Task: estimate the SevenNet-0 (machine-learned potential) result for Mg2TaS3 (space group P-3m1).
Answer: bulk modulus 119 GPa

Task: estimate the vdW-DF3-opt1 result for Ru3Ni (space group Imm2).
Answer: density of states within about 0.2 eV of the Fermi level 1.081 states/eV per atom and mean Fermi velocity 3.391 10⁵ m/s